Computed values

[DFT (r2SCAN)] MgCu3P2 (space group C2/m, monoclinic): plasma frequency = 3.16 eV, rms Fermi velocity = 5.08 ×10⁵ m/s, resistivity times mean free path = 27.3 ×10⁻¹⁶ Ω m², lowest plasma frequency = 2.87 eV, highest plasma frequency = 3.52 eV, resistivity times mean free path along best axis = 24.2 ×10⁻¹⁶ Ω m²
[r2SCAN+rVV10] Ta2IrTe6 (space group C2/m, monoclinic): absorption of a small sphere in water (400 to 700 nm) = 13 μm²/μm³, absorption of a small sphere in water (700 to 1350 nm) = 9.4 μm²/μm³
[hybrid DFT (HSE06)] CsRb2Au3Sb2 (space group R-3m, rhombohedral): calculated least direct gap = 1.64 eV, calculated band gap with spin-orbit coupling = 1.44 eV, calculated least direct gap with spin-orbit coupling = 1.62 eV
[r2SCAN+rVV10] KPbSbBr6 (space group P-31c, trigonal): hole mass (in the ab plane) = 29 m_e, hole mass (along c) = 13 m_e
[DFT (r2SCAN)] Pd4SnAs (space group Pnma, orthorhombic): field gradient Vzz (Sn) = 12.9 ×10²¹ V/m², field gradient's asymmetry (Sn) = 0.41, field gradient Vzz (As) = -6.45 ×10²¹ V/m², field gradient's asymmetry (As) = 0.36, quadrupole coupling size (As) = 48.5 MHz, highest NQR line (As) = 24.8 MHz
[DFT (r2SCAN)] BaZnSi (space group P6_3/mmc, hexagonal): plasma frequency = 1.69 eV, rms Fermi velocity = 3.58 ×10⁵ m/s, resistivity times mean free path = 69.5 ×10⁻¹⁶ Ω m², lowest plasma frequency = 0.99 eV, highest plasma frequency = 1.95 eV, resistivity times mean free path along best axis = 56.5 ×10⁻¹⁶ Ω m²
[DFT (r2SCAN)] La2ZrN2Te2 (space group I4/mmm, tetragonal): elastic constant (C11) = 211 GPa, elastic constant (C12) = 93.7 GPa, elastic constant (C13) = 30.1 GPa, elastic constant (C33) = 45.2 GPa, elastic constant (C44) = 39.5 GPa, elastic constant (C66) = 101 GPa
[DFT (r2SCAN)] Ag7Al (space group P4/mmm, tetragonal): volume = 17.0 Å³ per atom
[DFT (r2SCAN)] Ca2ScPt7As3 (space group I-4m2): field gradient Vzz (Ca) = 1.02 ×10²¹ V/m², field gradient's asymmetry (Ca) = 0.76, quadrupole coupling size (Ca) = 1.00 MHz, highest NQR line (Ca) = 0.201 MHz, field gradient Vzz (Sc) = -0.23 ×10²¹ V/m², field gradient's asymmetry (Sc) = 0.00
[DFT (r2SCAN)] Sr2NiCuN (space group P4/mmm, tetragonal): unscreened plasma energy of free electrons = 3.62 eV, least unscreened plasma energy over polarisations = 2.76 eV, lowest plasmon = 7.58 eV, sunlight absorbed by an opaque piece = 51 %, daylight through a 10 nm film = 39 %, width of hyperbolic range = 0.00 eV
[DFT (r2SCAN)] ErCu4Au (space group F-43m, cubic): formation energy = -0.38 eV per atom
[DFT (r2SCAN)] YGaSn2 (space group P4/mmm): formation energy = -0.45 eV per atom
[r2SCAN+rVV10] Ba5Hg2Sb4O2 (space group C2/m): calculated band gap with spin-orbit coupling = 0.00 eV
[DFT (r2SCAN)] CaPdF6 (space group R-3): elastic constant (C11) = 35.9 GPa, elastic constant (C12) = 1.8 GPa, elastic constant (C13) = 20.3 GPa, elastic constant (C33) = 54.5 GPa, elastic constant (C44) = 31.6 GPa, elastic constant (C14) = -14.1 GPa
[DFT (r2SCAN)] Ca2Ir2GaSi (space group P4mm, tetragonal) (remark: metallic, and in good metals electrons carry most of the heat): electronic thermal conductivity by Wiedemann Franz at 300 K = 21 W/(m K), bulk over shear modulus = 1.46, longitudinal sound speed = 4.38 km/s, transverse sound speed = 2.62 km/s, mean sound speed = 2.90 km/s, Debye temperature = 316 K, minimum lattice thermal conductivity = 0.72 W/(m K)
[r2SCAN + SOC] CaHfF6 (space group Cmme, orthorhombic): valence spin splitting = 0.00 meV, valence spin splitting coefficient α = 0.00 eV Å, conduction spin splitting = 0.00 meV, conduction spin splitting coefficient α = 0.00 eV Å
[DFT (r2SCAN)] Ba2Ca7 (space group P-31m, trigonal): volume = 47.5 Å³ per atom
[DFT (r2SCAN)] CaRh4P3 (space group P4/mmm, tetragonal): elastic constant (C11) = 286 GPa, elastic constant (C12) = 152 GPa, elastic constant (C13) = 95.2 GPa, elastic constant (C33) = 259 GPa, elastic constant (C44) = 72.7 GPa, elastic constant (C66) = 149 GPa
[DFT (r2SCAN)] MgZrZn10 (space group Pmmm, orthorhombic): states at the Fermi level per eV per atom of its element (Zr 4d) = 1.16, states at the Fermi level per eV per atom of its element (Zn 3d) = 0.007
[DFT (r2SCAN)] Pd5Au2 (space group C2/c, monoclinic): magnetisation = 0.14 T, spin polarisation at Fermi level = -67 %
[DFT (r2SCAN)] TaWB2 (space group Pmc2_1, orthorhombic): colour CIELAB (L*) = 76, colour CIELAB (a*) = 3, colour CIELAB (b*) = 3, colour CIELAB (C*) = 4
[DFT (r2SCAN)] Ca2Pt4SnSb3 (space group P-4m2), 119Sn Mössbauer spectrum: isomer shift against CaSnO3 or SnO2 (Sn) = 1.83 mm/s, quadrupole splitting (Sn) = 0.94 mm/s, field gradient Vzz (Sn) = -11.3 ×10²¹ V/m², field gradient's asymmetry (Sn) = 0.00
[DFT (r2SCAN)] Ni2GaSe2S (space group Cc, monoclinic): nearest neighbours (Ni–S) = 2.20 Å, nearest neighbours (Ga–S) = 2.29 Å, nearest neighbours (Ni–Se) = 2.37 Å, nearest neighbours (Ga–Se) = 2.40 Å
[DFT (r2SCAN)] Nb3VRu2 (space group Cmmm, orthorhombic): absorption of a small sphere in water (400 to 700 nm) = 8.9 μm²/μm³, absorption of a small sphere in water (700 to 1350 nm) = 2.9 μm²/μm³
[DFT (r2SCAN)] MgIr6Si4 (space group P-6m2, hexagonal): resistivity times mean free path along worst axis = 22.2 ×10⁻¹⁶ Ω m²
[DFT (r2SCAN)] Gd2Sc2Ge2C (space group I4/mmm, tetragonal): electrons per atom (filled shells, Gd 5d) = 1.9, electrons per atom (filled shells, Gd 4f) = 7.0, band centre from the Fermi level (filled shells, Gd 4f) = -5.60 eV, electrons per atom (filled shells, Sc 3d) = 1.7, electrons per atom (filled shells, Ge 4s) = 1.4, band centre from the Fermi level (filled shells, Ge 4s) = -8.34 eV
[DFT (r2SCAN)] La12ZnSn3 (space group P4/mmm, tetragonal): field gradient Vzz (Zn) = -0.03 ×10²¹ V/m²
[r2SCAN+rVV10] Sr6Sb2N (space group P2_1/c, monoclinic): states at Fermi level with spin-orbit coupling = 0.46 per eV per atom
[r2SCAN + SOC] Sr3Lu(BO3)3 (space group R-3, rhombohedral): valence spin splitting = 0.00 meV, valence spin splitting coefficient α = 0.00 eV Å, conduction spin splitting = 0.00 meV, conduction spin splitting coefficient α = 0.00 eV Å
[DFT (r2SCAN)] Zr6AuIn (space group P4/mmm, tetragonal): mean Bader charge (Zr) = 0.64 e, mean Bader charge (Au) = -2.29 e, mean Bader charge (In) = -1.54 e
[r2SCAN+U] PuGeF7 (space group P2_1, monoclinic): magnetisation = 0.45 T
[DFT (r2SCAN)] ZrFeAs (space group I4/mmm, tetragonal): electrons per atom (filled shells, Zr 4d) = 3.3, band centre from the Fermi level (filled shells, Zr 4d) = -2.88 eV, electrons per atom (filled shells, Fe 3d) = 6.7, band centre from the Fermi level (filled shells, Fe 3d) = -2.76 eV, electrons per atom (filled shells, As 4s) = 1.5, band centre from the Fermi level (filled shells, As 4s) = -12.52 eV